lead praseodymium palladium oxide PbPr₂PdO₇ [Imma]; r2SCAN (remark: 4f moments left out); magnetic moment 0.00 μB/atom
YMn3O5 [P63/mmc]; r2SCAN; magnetic moment 0.00 μB/atom
hafnium thallium carbide Hf₈Tl₂C₇ [R-3m]; r2SCAN+rVV10; magnetic moment 0.00 μB/atom
calcium lanthanum nitride Ca₂LaN₂ [P-3m1]; r2SCAN+rVV10; magnetic moment 0.00 μB/atom
ZnTa3S6 [P21/m]; PBEsol; magnetic moment 0.00 μB/atom
Pb₁₉Ti₆RuO₁₄I₃₆ [P3]; r2SCAN; magnetic moment 0.00 μB/atom
Rb₂Ca₈Si₃As₂ [R-3m]; r2SCAN; magnetic moment 0.00 μB/atom
platinum aluminum tin germanide Pt₈AlSnGe₆ [Pm]; OFR2; magnetic moment 0.00 μB/atom
lanthanum gallium iridium oxide La₃Ga₃Ir₂O₁₂ [Ia-3d]; r2SCAN; magnetic moment 0.00 μB/atom
YGaS3 [Ama2]; r2SCAN+rVV10; magnetic moment 0.00 μB/atom
iridium aluminum silicide Ir₁₉Al₁₇Si₂₅ [Cm]; r2SCAN; magnetic moment 0.00 μB/atom
GaTa52Se27 [P1]; r2SCAN+D4; magnetic moment 0.00 μB/atom